Task: estimate the r2SCAN with HSE06's shift result for melt-quenched amorphous HfO₂–La₂O₃–TiO₂ (72.9 mol% HfO₂, 17.6 mol% La₂O₃, 9.4 mol% TiO₂) (remark: a learned potential made the glass).
Answer: theoretical Tauc gap 4.80 eV and refractive index at a wavelength of 633 nm 2.089

Q: What does r2SCAN with HSE06's shift give for amorphous Al55Si29Na16 oxide (remark: a learned potential made the glass)?
A: The theoretical Tauc gap is 5.96 eV and the refractive index at a wavelength of 633 nm is 1.552.

Q: What does r2SCAN with HSE06's shift give for amorphous Hf70Al21Ti9 oxide (remark: a learned potential made the glass)?
A: The theoretical Tauc gap is 4.50 eV and the refractive index at a wavelength of 633 nm is 2.036.

Task: estimate the r2SCAN with HSE06's shift result for melt-quenched amorphous Al₀.₃₄Hf₀.₃₃Si₀.₃₃O₁.₆₇N₀.₁₁ (remark: a learned potential made the glass).
Answer: theoretical Tauc gap 5.49 eV and refractive index at a wavelength of 633 nm 1.807

Task: estimate the r2SCAN with HSE06's shift result for melt-quenched amorphous Ta₂O₅–BaO (68.1 mol% Ta₂O₅, 31.9 mol% BaO) (remark: a learned potential made the glass).
Answer: theoretical Tauc gap 4.81 eV and refractive index at a wavelength of 633 nm 2.022

Q: What does r2SCAN with HSE06's shift give for melt-quenched amorphous SnO₂–SiO₂–HfO₂–In₂O₃ (51.5 mol% SnO₂, 30.9 mol% SiO₂, 14.4 mol% HfO₂, 3.1 mol% In₂O₃) (remark: a learned potential made the glass)?
A: The theoretical Tauc gap is 3.39 eV and the refractive index at a wavelength of 633 nm is 1.861.

Q: What does r2SCAN with HSE06's shift give for melt-quenched amorphous Nb₂O₅–TiO₂–WO₃–SiO₂ (28.2 mol% Nb₂O₅, 48.7 mol% TiO₂, 14.1 mol% WO₃, 9 mol% SiO₂) (remark: a learned potential made the glass)?
A: The theoretical Tauc gap is 4.07 eV and the refractive index at a wavelength of 633 nm is 2.152.

Q: What does r2SCAN with HSE06's shift give for melt-quenched amorphous Hf₀.₇₁Ba₀.₁₇Al₀.₁₂O₁.₁₈N₀.₃₉ (remark: a learned potential made the glass)?
A: The theoretical Tauc gap is 3.90 eV and the refractive index at a wavelength of 633 nm is 2.142.

Q: What does r2SCAN with HSE06's shift give for melt-quenched amorphous Al₂O₃–La₂O₃–HfO₂–TiO₂ (34.4 mol% Al₂O₃, 29.5 mol% La₂O₃, 18 mol% HfO₂, 18 mol% TiO₂) (remark: a learned potential made the glass)?
A: The theoretical Tauc gap is 4.65 eV and the refractive index at a wavelength of 633 nm is 1.935.

Q: What does r2SCAN with HSE06's shift give for melt-quenched amorphous SiO₂–B₂O₃–TiO₂ (60.6 mol% SiO₂, 14.3 mol% B₂O₃, 25.1 mol% TiO₂) (remark: a learned potential made the glass)?
A: The theoretical Tauc gap is 4.91 eV and the refractive index at a wavelength of 633 nm is 1.628.

Task: estimate the r2SCAN with HSE06's shift result for melt-quenched amorphous ZrO₂–BaO–TiO₂ (51 mol% ZrO₂, 28 mol% BaO, 21 mol% TiO₂) (remark: a learned potential made the glass).
Answer: theoretical Tauc gap 4.67 eV and refractive index at a wavelength of 633 nm 2.064

Q: What does r2SCAN with HSE06's shift give for melt-quenched amorphous SiO₂–Y₂O₃ (91.3 mol% SiO₂, 8.7 mol% Y₂O₃) (remark: a learned potential made the glass)?
A: The theoretical Tauc gap is 6.70 eV and the refractive index at a wavelength of 633 nm is 1.557.